Computed values

Crystal & Case & Theory & Remark & Equilibrium charge state with E_F = E_VBM of Al₀.₂₅Ga₀.₇₅N [e] & Equilibrium charge state with E_F at the conduction band edge of Al₀.₂₅Ga₀.₇₅N [e] \\
\hline
interstitial H in the near-interface region of the Al₂O₃/Al₀.₂₅Ga₀.₇₅N(0001) system & Ga-face (0001) Al₀.₂₅Ga₀.₇₅N against a-Al₂O₃, interface 1, 1.2 Å into the amorphous side, neighbours 1 O (charge +1) or 1 Al (charge -1) & HISS & one site in one model; shallow levels aren't counted; its depth differs with its charge & 1 & -1 \\